compound	symmetry	theory	result
ZnGa5	Cmmm, no. 65	DFT (LDA)	N(E) within ~0.2 eV of E_F 0.351 states/eV per atom
Li4Ag	I4/m, no. 87	SOGGA	cell volume per atom 17 Å3/atom